Computed values

Crystal	Symmetry	System	Method	Remark	Result	experiment
ZrTe3	P21/m	-	optPBE-vdW	-	theoretical band gap 0.00 eV	band gap = 0 eV (monoclinic, a metal, no gap)
SiTaZr	No. 74	-	LDA	-	V/N 17.2 A^3/atom	-
LaY2O4I	P4/mmm	-	PBEsol	-	stiffness matrix element C33 76.91 GPa; stiffness matrix element C44 2.12 GPa; Poisson's ratio (Voigt–Reuss–Hill average) 0.352	-
ordered In0.25Ga0.75Sb	No. 156	-	PET-MAD-S 1.6 (machine-learned potential)	-	stiffness matrix element C44 21.93 GPa; Poisson's ratio (Voigt–Reuss–Hill average) 0.256; Vickers hardness (empirical model) 4.080 GPa; longitudinal sound speed in the polycrystalline material 3.857 km/s; transverse elastic wave velocity in the polycrystal 2.210 km/s; Debye temperature (elastic) 234.1 K	-
silver gallium telluride	No. 156	fixed InGaTe2 cell	rVV10	-	density of states N(E) averaged over approximately EF ± 0.2 eV 0.862 states/eV per atom	-
ordered Mg0.25Zn0.75Te	No. 6	-	PBEsol	-	V/N 29.2 A^3/atom	-
Cl4Co4OS3	No. 156	-	r2SCAN+rVV10	-	CBM effective mass 1.79 m₀	-
MgHf2Au3	P4/mmm	at 10 GPa	r2SCAN	-	density of states N(E) averaged over approximately EF ± 0.2 eV 0.671 states/eV per atom	-
CNNbZr	No. 11	-	OFR2	-	density of states N(E) averaged over approximately EF ± 0.2 eV 0.331 states/eV per atom	-
CdBe3S3Se	Pmm2	+3% uniaxial strain along [100], other dimensions held	HSE06	without LO-TO splitting	highest phonon wavenumber at q = 0 (without LO–TO splitting) 602 cm⁻¹	-
Ga4Mn	No. 229	-1% equibiaxial strain in (111)	PBEsol	-	net magnetization 0.00 μB per atom	-
MgP2Rb4	No. 166	fixed Rb4CdP2 cell	HSEsol	-	theoretical lowest direct band-gap energy E_dir 1.226 eV	-